Simulation summary

## Ti5V2O13 (space group P-1)
r2SCAN+U results
shear modulus: 102 GPa
elastic modulus: 262 GPa

## monoclinic CoNi4Ta2 (space group C2/m)
r²SCAN results
shear modulus: 91 GPa
elastic modulus: 241 GPa

## tetragonal Ga2P4SnZn (space group P-42m)
r²SCAN results
shear modulus: 50 GPa
elastic modulus: 125 GPa

## orthorhombic HfIn2Nb11Sb2 (space group Fmm2)
r²SCAN results
shear modulus: 41 GPa
elastic modulus: 112 GPa

## orthorhombic AsLiNiO4 (space group Imma)
r2SCAN+U results
shear modulus: 79 GPa
elastic modulus: 202 GPa

## VMoO5F (space group P21)
r²SCAN results
shear modulus: 31 GPa
elastic modulus: 71 GPa

## tetragonal BaO7Si2Ti (space group P4bm)
r²SCAN results
shear modulus: 63 GPa
elastic modulus: 161 GPa

## rocksalt lanthanum monotelluride
GGA-PBEsol results
shear modulus: 23 GPa
elastic modulus: 62 GPa

## monoclinic Ca2CrHf4O24Si3V2 (space group C2)
r²SCAN results
shear modulus: 48 GPa
elastic modulus: 126 GPa

## tetragonal tellurium(IV) oxide (space group P-42_1m)
r²SCAN results
shear modulus: 23 GPa
elastic modulus: 57 GPa
lab value: TeO2 (P41212): Young's modulus = 45 GPa; TeO2 (amorphous): shear modulus = 20.6 GPa (298 K, ultrasonic)

## hexagonal Bi3LuO13PbSi3 (space group P6_3)
r²SCAN results
shear modulus: 51 GPa
elastic modulus: 127 GPa

## monoclinic BiKO2 (space group C2/c)
r²SCAN results
shear modulus: 19 GPa
elastic modulus: 49 GPa

## orthorhombic ScTe3Zr (space group Imm2)
r²SCAN results
shear modulus: 33 GPa
elastic modulus: 79 GPa

## CaYMg2Sn2Bi2 (space group P4mm)
r²SCAN results
shear modulus: 30 GPa
elastic modulus: 72 GPa

## NaTlO2 (space group R-3m)
r²SCAN results
shear modulus: 44 GPa
elastic modulus: 113 GPa

## tetragonal B8TiV5 (space group P-4m2)
r²SCAN results
shear modulus: 258 GPa
elastic modulus: 595 GPa